First-principles data

[r2SCAN+rVV10] La4YTe7 in Cm: 5d orbital population per La atom (occupied states) = 1.9, 4f orbital population per La atom (occupied states) = 0.2, centroid of the occupied La 4f PDOS (EF = 0) = -2.59 eV, 4d orbital population per Y atom (occupied states) = 1.9, 5s orbital population per Te atom (occupied states) = 1.7, centroid of the occupied Te 5s PDOS (EF = 0) = -11.70 eV
[r2SCAN meta-GGA] Ba4Rh2In3 in C2/m: ⟨q_Bader⟩(Ba) = 0.96 e, ⟨q_Bader⟩(Rh) = -1.16 e, ⟨q_Bader⟩(In) = -0.50 e
[r2SCAN meta-GGA] LiEu4(CN2)3I3 in P63/mmc: μ_0M_s = 0.97 T
[r2SCAN meta-GGA] Y3PSe2 in P-3m1: enthalpy of formation = -2.0 eV atom⁻¹
[r2SCAN meta-GGA] TiCrMn2 in Fm-3m: plasma energy ħω_p = 5.16 eV, r.m.s. Fermi speed = 4.18 ×10⁵ m/s, ρ0λ product = 9.09 ×10⁻¹⁶ Ω m², transport spin polarization = 61 %
[r2SCAN meta-GGA] Pt3Ga4 in C2/m: bulk modulus B = 91 GPa
[r2SCAN meta-GGA] MgPt6B3 in Cm: partial DOS of Pt 5d states at EF per eV and Pt atom = 0.19, partial DOS of B 2p states at EF per eV and B atom = 0.23
[r2SCAN meta-GGA] GdYCu2O2Te2 in P4mm, 155Gd Mössbauer spectrum: δ(Gd) relative to the SmPd3 source = 0.54 mm/s, Mössbauer quadrupole coupling of gadolinium = 6.79 mm/s, principal EFG component Vzz at the Gd site = 15.4 ×10²¹ V/m², EFG asymmetry parameter η at the Gd site = 0.00